Calculations on GaIrS3 (No. 11) (at 300 K) with r2SCAN+rVV10 yield a median velocity of phonons carrying heat along the worst-conducting direction of 1.2 km s⁻¹ and a median phonon lifetime (heat-carrying modes, minimum-κ direction) of 130 ps.